{"compound": "exit-channel complex of the gas-phase BCl2CH3 + Al(CH3)3 → BCl(CH3)2 + Al(CH3)2Cl ligand exchange", "system": "spin-zero state", "method": "ωB97X-D3(BJ)", "entropy at 298 K and 1 bar relative to the separated reactants [J/(mol K)]": -185.1, "Cl-Al distance (additional bond between the two reactants) [Å]": 2.29, "Cl-Al Mayer bond order (additional bond between the two reactants)": 0.64, "total Hirshfeld charge on the first reactant's atoms [e]": 0.00}